Calculated properties

- Mg4Sc5Al (space group P4/mmm): MACE-MPA-0 (machine-learned potential) cell volume per atom 22.4 Å^3/atom
- HfZr2S2Te2Se2 (space group Cm): r2SCAN+D3(BJ) density of states N(E) averaged over approximately E_F ± 0.4 eV 0.178 states/eV per atom, ΔH_mix relative to HfZr2S2Se4 (Cm) and HfZr2S2Te4 (Cm) 5.016 meV/atom
- CaPdAuGa2 (space group P4/nmm): r²SCAN ΔH_f -0.71 eV per atom
- KLi6BiO6 (space group R-3m), tin-for-bismuth substitution, on 1 of 4 sublattice sites: PBEsol calculated occupied-unoccupied gap 0.000 eV